## NiSc (Cmcm, #63)
r²SCAN results
shear elastic modulus: 30 GPa
Young modulus: 82 GPa

## CsLa8Au2Sn2As5Te2 (R-3m)
r2SCAN+rVV10 results
shear elastic modulus: 31 GPa
Young modulus: 79 GPa

## Na2Si2Se5 (Cmcm, #63)
r2SCAN+rVV10 results
shear elastic modulus: 7 GPa
Young modulus: 19 GPa

## Au2BaCsSb2 (P-3m1, #164)
r2SCAN+rVV10 results
shear elastic modulus: 20 GPa
Young modulus: 51 GPa

## Mg6ZrO8 (Fm-3m)
r²SCAN results
shear elastic modulus: 98 GPa
Young modulus: 237 GPa

## AlV2O4 (Fd-3m)
r²SCAN results
shear elastic modulus: 91 GPa
Young modulus: 239 GPa

## TiCa4Ge3O12 (R-3, #148)
r²SCAN results
shear elastic modulus: 69 GPa
Young modulus: 179 GPa

## Al2Zr3Si (Pnma, #62)
r²SCAN results
shear elastic modulus: 76 GPa
Young modulus: 189 GPa

## Ti3Ir2O10 (Cmmm)
r²SCAN results
shear elastic modulus: 107 GPa
Young modulus: 280 GPa

## MgZn4Se5 (I-4m2)
r2SCAN+rVV10 results
shear elastic modulus: 26 GPa
Young modulus: 69 GPa

## RhAsSe (P2_13, #198)
r2SCAN+rVV10 results
shear elastic modulus: 94 GPa
Young modulus: 234 GPa

## Zr2CSb2 (P-3m1, #164)
r²SCAN results
shear elastic modulus: 28 GPa
Young modulus: 69 GPa

## Mn2Dy2O7 pyrochlore
r²SCAN results
shear elastic modulus: 123 GPa
Young modulus: 310 GPa

## WTa3Si4As4 (P4mm, #99)
LDA results
shear elastic modulus: 121 GPa
Young modulus: 299 GPa

## Bi15Ni26S16 (P1, #1)
r2SCAN+rVV10 results
shear elastic modulus: 22 GPa
Young modulus: 59 GPa

## AgTa28Te4Se4 (P-42m, #111)
r2SCAN+rVV10 results
shear elastic modulus: 35 GPa
Young modulus: 95 GPa